Simulation summary

compound & space group & functional & result \\
\hline
La$_8$CoAu$_2$ & C2/m, #12 & DFT-r2SCAN & net magnetic moment μ 0.00 Bohr magnetons per atom \\
CeNCl & R$\bar{3}$m, #166 & r²SCAN + spin-orbit coupling & energy separation of the spin-split valence bands 0.00 meV; coefficient α of the SOC-induced valence-band spin splitting 0.00 eV Å; spin-splitting energy ΔE (CB) 0.00 meV; conduction band spin splitting parameter α$_c$ 0.00 eV Å \\
NiPt$_2$Te$_6$ & C2/m, #12 & r²SCAN+rVV10 & electric field gradient V$_{zz}$ at Ni -1.31 ×10²¹ V/m²; quadrupole asymmetry parameter for nickel 0.61; unsigned quadrupole coupling constant (QCC) of Ni 5.12 MHz; highest Ni NQR frequency 2.71 MHz \\
Hf$_2$PdZn$_{16}$ & R3m, #160 & DFT-r2SCAN & nearest-neighbour Zn–Zn distance 2.45 Å; Pd–Zn nearest-neighbor distance 2.62 Å; Hf–Zn nearest-neighbor distance 2.94 Å; Hf–Pd nearest-neighbor distance 3.00 Å \\